DFT results

monoclinic manganese cobalt antimonide (MnCoSb4) in P2/m, #10, Cu-on-Co substitution, 1 in 4 by GGA-PBE → electronic DOS in a window of about ±0.4 eV centered on the Fermi energy 0.547 states/eV per atom, near-E_F spin polarization -29.66 %, net spin magnetic moment per cell 7.639 μB, largest on-site spin moment 2.391 μB
trigonal GaInBAs3 in P3m1, #156 by AM05 → electronic DOS in a window of about ±0.4 eV centered on the Fermi energy 0.071 states/eV per atom
L21 InNi2Mn, neutral Ni on the Mn site, 32-atom cell by GGA-PBE → electronic DOS in a window of about ±0.4 eV centered on the Fermi energy 0.727 states/eV per atom, near-E_F spin polarization -29.56 %, net spin magnetic moment per cell 30.91 μB, largest on-site spin moment 3.609 μB
tetragonal La-Pb-Sn compound La6PbSn in P4/mmm, #123, Ca-on-La substitution (next to 8 La, 2 Pb and 2 Sn), 4.17% Ca by GGA-PBE → electronic DOS in a window of about ±0.4 eV centered on the Fermi energy 1.223 states/eV per atom
rhombohedral SnGe2C in R3m, #160, Si-on-Ge substitution (next to 3 Ge and 1 Sn), 1 in 14 by r²SCAN → electronic DOS in a window of about ±0.4 eV centered on the Fermi energy 0.051 states/eV per atom
hexagonal tantalum tungsten nitride (TaWN2) in P-6m2, #187 by TPSS → electronic DOS in a window of about ±0.4 eV centered on the Fermi energy 0.408 states/eV per atom
tetragonal Li-Cu compound LiCu in P4/mmm, #123 by r²SCAN → electronic DOS in a window of about ±0.4 eV centered on the Fermi energy 0.305 states/eV per atom, direction-averaged Drude plasma frequency 7.907 eV, basal-plane Drude plasma energy ħω_p 8.193 eV, Drude plasma energy ħω_p along the c axis 7.302 eV, ρ_0λ averaged over transport directions 8.292 10⁻¹⁶ Ω m², (ρλ)_ab 8.018 10⁻¹⁶ Ω m²
Al4HfZrC5 in R3m, neutral Al vacancy (site 2 of 4), 33-atom cell by GGA-PBEsol (remark: doubtful) → electronic DOS in a window of about ±0.4 eV centered on the Fermi energy 0.289 states/eV per atom
rhombohedral HfTi4CN4 in R3m, #160, Se-on-N substitution (site 2 of 4), 25% Se by r²SCAN → electronic DOS in a window of about ±0.4 eV centered on the Fermi energy 0.416 states/eV per atom
orthorhombic Ru-Co-Ni compound Ru2CoNi in Pmmm, #47, Fe-on-Ru substitution, 6.25% Fe by GGA-PBEsol → electronic DOS in a window of about ±0.4 eV centered on the Fermi energy 1.319 states/eV per atom, near-E_F spin polarization -5.27 %, net spin magnetic moment per cell 12.56 μB, largest on-site spin moment 2.487 μB
orthorhombic CoP, Ni-on-Co substitution, 1 in 16 by GGA-PBEsol → electronic DOS in a window of about ±0.4 eV centered on the Fermi energy 0.503 states/eV per atom
hexagonal vanadium nitride (VN) in P63/mmc, #194, Mn-on-vanadium substitution, 1 in 18 by GGA-PBE (remark: doubtful) → electronic DOS in a window of about ±0.4 eV centered on the Fermi energy 0.507 states/eV per atom
rhombohedral gold antimonide (Au5Sb) in R32, #155 by LAK (remark: doubtful) → electronic DOS in a window of about ±0.4 eV centered on the Fermi energy 0.277 states/eV per atom
tantalum sulfide (TaS2), I-on-S substitution in a sheet, 1 in 24 by GGA-PBE → electronic DOS in a window of about ±0.4 eV centered on the Fermi energy 0.531 states/eV per atom
α-Fe, substitutional Nb impurity, 1 in 32 by LAK → electronic DOS in a window of about ±0.4 eV centered on the Fermi energy 0.570 states/eV per atom, near-E_F spin polarization -55.05 %, net spin magnetic moment per cell 77.99 μB, largest on-site spin moment 2.711 μB
rock-salt HfN in Fm-3m, #225, C-on-N substitution, 1 in 16 by GGA-PBE → electronic DOS in a window of about ±0.4 eV centered on the Fermi energy 0.296 states/eV per atom